Simulation summary

Formula	Space group	Case	Method	Result
ordered In0.8Al0.2P0.8As0.2	Cm	-	SevenNet-0 (machine-learned potential)	incompressibility 59 GPa
LaSi2TaO8	I-4	-	LAK	direction-averaged hole mass mh (harmonic mean) 1.270 mₑ
AgZr2C	P63/mmc	-	GGA-PBE	mean density of states in a window of roughly ±0.2 eV centred on EF 0.818 states/eV per atom
BiInBa	P63/mmc	-	MACE-MPA-0 (machine-learned potential)	incompressibility 25 GPa
AgYLiP2	Pmmm	-	GGA-PBEsol	volume per atom 16.7 Å3/atom
Cs5Sr2Bi3	I4/mmm	-	GGA-PBEsol	volume per atom 49.1 Å3/atom
Ti3WSi4	Pm	+0.5% uniaxial strain along [100]	GGA-PBEsol	mean density of states in a window of roughly ±0.2 eV centred on EF 0.562 states/eV per atom; E(ε) − E(0) 0.291 meV atom⁻¹; σ_uniaxial (tensile > 0) 1.417 GPa
Mo3WS8	Imm2	+2% biaxial strain in the (010) plane	r2SCAN+D3(BJ)	a 3.233 Å; unit-cell parameter b 24.49 Å; unit-cell edge length c 5.600 Å; density 5.454 g/cm^3; ⟨dNN⟩ 2.415 Å; shortest center-to-vertex distance in the S coordination polyhedron 2.409 Å
ordered Mg0.5Zn0.5O	P-6m2	-1% biaxial strain in the (10-10) plane	GGA-PBEsol	lowest zone-center optical phonon frequency (negative if imaginary) 197.2 cm^-1; average ε∞ 3.900; long-wavelength refractive index n∞ averaged over polarisation directions 1.975
AgAuCu2	Pmm2	+1% biaxial strain in the (001) plane, other dimensions held	GGA-PBEsol	E(ε) − E(0) 2.687 meV atom⁻¹; direction-averaged in-plane stress σip (positive for tension) 3.186 GPa
SrMgH4	Cmc21	at 6 GPa	LDA (VWN)	calculated energy gap 2.06 eV
NbSiC2	P63mc	-	WC	mean density of states in a window of roughly ±0.2 eV centred on EF 0.438 states/eV per atom